DFT results

crystal; case; theory; remark; result
amorphous indium germanium oxide (In:Ge = 5:1 in atomic ratio) with interstitial hydrogen; average over sites; DD-PBE0; "a learned potential made the glass; not checked against measurements; in r2SCAN it would probably ionise first at some sites"; lowest elementary-step migration energy of metal-bound H to another metal, charge -1 0.80 eV
interstitial F in amorphous InGaZnO4 of low density (5.53 g/cm³); mean over sites; HSE06 (relaxed in HSE06); "a learned potential made the glass; not checked against measurements; a lower hop is often missed; one hop doesn't show how mobile it is"; lowest barrier to a single site-to-site hop of F, q = -1 1.15 eV
F occupying the oxygen site in amorphous 10:1:1 In-Ga-Zn oxide; average over sites; DD-PBE0; "a learned potential made the glass; not checked against measurements; a lower hop is often missed; one hop doesn't show how mobile it is; the sites that gave a value needn't be typical"; lowest barrier to a single site-to-site hop of F, q = +1 1.75 eV
hydrogen-occupied oxygen vacancy (one H) in a-In-Sn-Zn-O, metal atomic ratio In:Sn:Zn = 3:1:2; average over sites; hybrid DFT (HSE06); "a learned potential made the glass; not checked against measurements; only 6 of 12 sites gave a value; in r2SCAN it would probably ionise first at some sites"; lowest elementary-step migration energy of metal-bound H to another metal, charge +1 1.28 eV
amorphous indium zinc oxide (In:Zn = 2:1 in atomic ratio) with interstitial fluorine; average over sites; HSE06 (relaxed in HSE06); "a learned potential made the glass; not checked against measurements; a lower hop is often missed; one hop doesn't show how mobile it is"; lowest barrier to a single site-to-site hop of F, q = -1 0.98 eV